DFT results

Crystal, Symmetry, System, Functional, Average nearest-neighbor distance ⟨dNN⟩ [Å], Vertical distance between the film's topmost and bottommost nuclei [Å], Shortest interatomic distance d_min [Å]
tetragonal La2BiTe(0 0 1) surface, "I4_1/amd, tetragonal", 9.7 Å thick, DFT (r2SCAN), 3.214, 6.947, 3.105